Computed values

amorphous Ga2O3 (a-Ga2O3), Ga atom (with a share of the trapped electrons; neighbours O at 1.99, 2.02, 2.13 and 2.26 Å; nearest metal Ga at 2.45 Å; 1.45 Å from the defect) at an O vacancy (charge 0; the missing O was bonded to 3 Ga; nearest metals Ga at 1.4 Å, Ga at 1.5 Å, Ga at 2.3 Å, Ga at 3.2 Å and Ga at 3.6 Å) by LAK on r2SCAN geometries (remark: such values missed their lab check; a learned potential made the glass) → ⁷¹Ga quadrupolar coupling constant C_Q -27.4 MHz, electric field gradient asymmetry parameter 0.32
amorphous Ga-Zn oxide (Ga:Zn = 2:1), Ga atom (bonded to 4 O and 1 H; to 4 O without the defect; 1.78 Å from the defect) at an O vacancy holding two H (charge +2; as one H on metal and a hydroxyl; the missing O was bonded to 3 Ga; nearest metals Ga at 1.6 Å, Ga at 2.0 Å, Ga at 2.7 Å, Ga at 3.4 Å and Ga at 3.4 Å) by HSE06 on r2SCAN geometries (remark: such values missed their lab check; a learned potential made the glass; includes a lasting rearrangement of the glass) → ⁷¹Ga quadrupolar coupling constant C_Q 24.5 MHz
low-density amorphous structure of InGaZnO4 at 4.75 grams per cubic centimetre, Ga atom (with a share of the trapped electrons; neighbours O at 1.87, 1.89 and 1.94 Å; nearest metal Ga at 2.42 Å; 3.14 Å from the defect) at interstitial H (charge -1; as a hydroxyl; nearest metals Ga at 2.4 Å, Zn at 2.6 Å, In at 2.6 Å, Ga at 3.0 Å and Ga at 3.1 Å) by HSE06 on r2SCAN geometries (remark: such values missed their lab check; a learned potential made the glass; metals trap two of the electrons, and in HSE06 such forms are almost never as stable as charge +1; includes a lasting rearrangement of the glass; the sign means little, as η is near 1) → ⁷¹Ga quadrupolar coupling constant C_Q 19.8 MHz, electric field gradient asymmetry parameter 0.94
amorphous Ga-Zn oxide (Ga:Zn = 1:1), Ga atom (bonded to 4 O; 3.85 Å from the defect) at interstitial H (charge -1; as H on metal; nearest metals Ga at 1.6 Å, Ga at 2.2 Å, Ga at 3.0 Å, Zn at 3.1 Å and Zn at 3.3 Å) by r²SCAN (remark: such values missed their lab check; a learned potential made the glass; usually not the lowest form at this charge) → ⁷¹Ga quadrupolar coupling constant C_Q -7.3 MHz, electric field gradient asymmetry parameter 0.30
amorphous In-Ga-Zn-O (In:Ga:Zn = 1:3:6), Ga atom (bonded to 4 O; 3.52 Å from the defect) at an O vacancy holding two H (charge +2; as one H on metal and a hydroxyl; the missing O was bonded to 1 In, 1 Ga and 2 Zn; nearest metals Ga at 1.9 Å, Zn at 2.0 Å, Zn at 2.2 Å, In at 3.1 Å and Ga at 3.5 Å) by LAK on r2SCAN geometries (remark: such values missed their lab check; a learned potential made the glass) → ⁷¹Ga quadrupolar coupling constant C_Q 20.7 MHz
amorphous In-Ga-Zn-O (In:Ga:Zn = 1:3:2), Ga atom (bonded to 4 O at 1.79 to 1.90 Å), pristine structure from quench run 5 by HSE06 on r2SCAN geometries (remark: such values missed their lab check; a learned potential made the glass) → ⁷¹Ga quadrupolar coupling constant C_Q -23.5 MHz
amorphous In-Ga-Zn-O (In:Ga:Zn = 2:2:1), Ga atom (bonded to 5 O; to 4 O without the defect; 2.37 Å from the defect) at interstitial H (charge +1; as a hydroxyl; nearest metals Ga at 2.4 Å, In at 2.6 Å, In at 2.7 Å, In at 3.0 Å and Ga at 3.3 Å) by r²SCAN (remark: such values missed their lab check; a learned potential made the glass; includes a lasting rearrangement of the glass) → ⁷¹Ga quadrupolar coupling constant C_Q -15.6 MHz, electric field gradient asymmetry parameter 0.44
amorphous ternary oxide containing indium and gallium in a mole ratio of 1 to 5, Ga atom (bonded to 5 O; 3.23 Å from the defect) at interstitial H (charge -1; as H on metal; nearest metals Ga at 1.7 Å, In at 2.0 Å, Ga at 3.1 Å, Ga at 3.2 Å and Ga at 3.2 Å) by r²SCAN (remark: such values missed their lab check; a learned potential made the glass; usually not the lowest form at this charge; includes a lasting rearrangement of the glass) → ⁷¹Ga quadrupolar coupling constant C_Q -19.5 MHz, electric field gradient asymmetry parameter 0.61